First-principles data

compound & symmetry & case & functional & remark & result \\
\hline
beta-Si3N4 & P63/m & vacancy of N, on the N site with 3 Si neighbours at a mean 1.73 Å, net spin 1 μB at charge +2 and 0 μB at charge +1 & DFT-HSE06 & one charge is never the lowest (negative U); from an extrapolated curve; such values missed their lab check & structural relaxation energy of the q = +2 state from the atomic positions of the q = +1 state 1.26 eV; S (q = +2, from the q = +1 geometry) 34 \\
free-standing (101) slab of polar orthorhombic (Pca21) HfO2 with 4 cation layers & - & P along [001], double-sided H2O adsorption (3 per face) with 1 H⁺ removed at P+ and re-adsorbed at P−, all per 36 Å² cell & HSE06 on r2SCAN+rVV10 geometries & not checked against measurements; sensitive to the arrangement of H & ΔE_vac (P+ surface minus P− surface) 1.26 eV; IP − IP_bare (each from the bulk valence band edge and averaged over both faces) -0.23 eV \\
substitutional nitrogen impurity (N_O) in an amorphous oxide of In and Ga in the atomic ratio 1:5 & - & in place of an O atom that had three Ga nearest neighbors at 1.85, 1.90 and 1.91 Å & HSE06 (relaxed in HSE06) & a learned potential made the glass; not checked against measurements, and a related check on crystals missed; the RPA puts such levels lower in energy; one site in one model & Ec − ε(1+/1-) 1.66 eV \\
the Al adatom on Al/Ru-terminated CsCl-type RuAl(110) & - & ideal cut & RPBE & the same calculation in r2SCAN missed its lab check on pure metals' adatoms; uses lower magnetic states in which it wasn't relaxed & hopping barrier along [001] 0.75 eV; diffusion activation energy parallel to [001], including the defect formation energy, for the stoichiometric crystal at 300 °C 1.14 eV; migration barrier perpendicular to [001] 0.89 eV; diffusion activation energy normal to [001], including the defect formation energy, for the stoichiometric crystal at 300 °C 1.28 eV \\
surface reaction TiHCl_ads → TiCl_ads + H_ads on TiN(100), N/Ti termination & - & - & RPBE//rev-vdW-DF2 & the saddle has no imaginary mode on a rigid slab & Ea from the adsorbed reactant 1.52 eV \\
bilayer of WSSe (S-W-Se from the bottom) in AbA BaB stacking & - & stacking sequence read from the bottom up, capital letters denote anions & HSE06 on r2SCAN+rVV10 geometries & not checked against measurements & calculated Eg 1.42 eV \\
La/F co-substituted polar orthorhombic Hf0.5Zr0.5O2, La at 6.25% of the cation sublattice and F at 3.12% of the anion sublattice & - & cell and ions relaxed to zero stress, single Hf15Zr15La2O62F2 SQS cell & DFT (LDA) & - & average clamped static dielectric constant 23.4; static dielectric tensor component ε11 at fixed strain, with 1 along the long axis a 20.2; static relative permittivity εr along the b axis at constant strain 25.4; εcc(0) at fixed strain, c being the polar axis 24.7 \\
Mo at the coincidence interface of Ru(0001) with N-terminated TiN(111) & - & one solute atom per 1.01 nm², matched at 16:13 surface cells, rotated by 13.9°, TiN strained by 0.3% and 0.3% & DFT-r2SCAN & not checked against measurements; an idealized interface, with no sites tried inside the TiN & free-surface segregation energy of a solute from a substitutional site in bulk Ru to the TiN fracture surface (negative if bound) -0.45 eV \\
C–N bond cleavage in chemisorbed CN, leaving C and N adatoms on W(110) & - & - & rev-vdW-DF2 & this method missed its lab check & Ea from the adsorbed reactant 1.50 eV \\
β-Ga2O3 (C2/m) with Si on 1.67% of the Ga sites (6.3×10²⁰ cm⁻³) & - & periodic array of neutral dopants, site beside 4 O, at the undoped r2SCAN lattice, no spin-orbit coupling & TASK on r2SCAN geometries & the same calculation in HSE06 missed its lab check & m_opt,a of the pristine host under rigid-band electron doping to the same carrier concentration 0.421 m0; b-axis optical mass m*_opt (undoped host, rigid bands, same electron concentration) 0.403 m0; m*_opt ⊥ ab (rigid-band model of the undoped host at the same electron density) 0.396 m0 \\
a-Ga2O3 & - & O atom (bonded to 3 Ga; 2.85 Å from the defect) at an O vacancy (charge 0; the missing O was bonded to 3 Ga; nearest metals Ga at 1.5 Å, Ga at 1.6 Å, Ga at 2.5 Å, Ga at 3.3 Å and Ga at 3.3 Å) & HSE06 on r2SCAN geometries & such values missed their lab check; a learned potential made the glass & ¹⁷O NMR quadrupolar coupling parameter C_Q 5.14 MHz \\
Al2O3 (amorphous) & - & one H2O molecule, at rest in the deepest energy well of a single cell, centered 2 Å from the closest atom of the undisturbed matrix, with a closest contact of 1.42 Å between H and O & r2SCAN+rVV10 & a learned potential made the glass; for the intact gas, which may also react with the glass & highest harmonic eigenfrequency of the guest with the glass immobilised 2870 cm^-1; 2nd highest harmonic vibrational wavenumber of the guest in the rigid glass 2740 cm^-1; rigid-host harmonic frequency ω of guest mode 3 (in descending order of frequency) 1630 cm^-1; harmonic wavenumber ν̃ of the 4th highest guest mode in a rigid glass matrix 1090 cm^-1; harmonic wavenumber ν̃ of the 5th highest guest mode in a rigid glass matrix 880 cm^-1; harmonic wavenumber ν̃ of the 6th highest guest mode in a rigid glass matrix 840 cm^-1 \\
Pca2_1 HfO2 with 12.5 cat.% Al filling consecutive cation layers one by one along the a axis and compensating V_O on 3.12% of O sites & - & unclamped Hf28Al4O62 supercell, homogeneous polarization inversion via centrosymmetric Pbcm, O shifting across the cation planes & DFT-PBEsol & the same calculation in r2SCAN+rVV10 missed its lab check; real films switch at far lower fields & Ec,int from the path's maximum slope, forward direction 17.2 MV/cm; intrinsic coercive field from the maximum slope of the switching path, backward 12.8 MV/cm \\
Si–O bond cleavage in Si(OSiH3)2(OH)-OH (a cluster model of SiO2) by HF2⁻ in aqueous solution & - & explicit solvation by 3 further H2O, 1 mol dm⁻³ etchant, by an associative mechanism & PBE0-D3(BJ)/SMD//B3LYP-D4 & this method missed its lab check; in ωB97M-V/SMD it lies below a neighboring minimum, so is no barrier from that side & free energy of the third transition state (Si-O bond breaking) with respect to the isolated reactants at 25 °C 35.6 kJ/mol \\
HF(a) + O(a) → OH(a) + F(a) on Mo(111) & - & - & harmonic transition-state theory on r2SCAN+rVV10//rev-vdW-DF2 & the same calculation in rev-vdW-DF2 missed its lab check on barriers & log10 of the forward reaction rate per site in s⁻¹ at unit coverages and 200 °C 10.2; log10 of the forward reaction rate per site in s⁻¹ at unit coverages and 300 °C 10.7; log10 of the forward reaction rate per site in s⁻¹ at unit coverages and 400 °C 11.0 \\
SiGe & F-43m & recoiling Si atom, bonded to 4 Ge, 144-atom cell at 0 K, kicked along [-1 -0.72 0.65], 11° from pointing at a bonded neighbour, on a line that passes 0.5 Å from the Ge atom 2.4 Å ahead, one trajectory after a recoil of 20.6 eV & RPBE on r2SCAN geometries & not checked against measurements & trajectory's peak potential energy above that of the defect-free crystal 14.80 eV \\